DFT results

Crystal	Space group	Theory	Volume [Å³ per atom]
Y2FeC4	Ibam	r2SCAN	12.9